DFT results

HI on Mo(111) was studied in detailed balance with unit sticking on RPBE//rev-vdW-DF2 (remark: the same calculation in rev-vdW-DF2 missed its lab check on binding energies), where its log10(k_des/s⁻¹) at 200 °C equals 13.3, its log10(k_des/s⁻¹) at 300 °C equals 13.5 and its log10(k_des/s⁻¹) at 400 °C equals 13.7.